{"compound": "Li-Ni-Ga compound Li2NiGa", "space_group": "F-43m", "method": "PBEsol", "net spin moment [μ_B/atom]": 0.00}